Calculated properties

Formula  Case  Method  Remark  Result
bare Ru(0001) surface  C atom (in C12H13Ru; bonded to 2 H and 2 C; one of 2 alike) of reacted (benzene)(1,3-cyclohexadiene)ruthenium (split into C12H13Ru (on Ru) and H (on Ru)), surface coverage 0.99 nm⁻²  PBEsol ΔSCF on r2SCAN+rVV10 geometries  not checked against measurements; other products may be lower; the hole is probably overscreened in this small cell; a charge-transfer final state, so the main line may lie higher  core-level C 1s binding-energy shift (relative to C bonded to 2 H and 2 C in gaseous Ru(C6H6)(chd), after adding the adsorbate-free surface's work function) 0.36 eV
amorphous HfO2 surface at a coverage of 6.7 F atoms per nm²  C atom (bonded to 2 C and N) of intact adsorbed aniline, surface coverage 0.84 nm⁻²  HSE06 ΔSCF on r2SCAN+rVV10 geometries  not checked against measurements; one small patch, and a learned potential made the glass; the surface is metastable, as it has a lower form  C 1s binding energy shift vs. C bound to N and 2 C in gaseous aniline 0.76 eV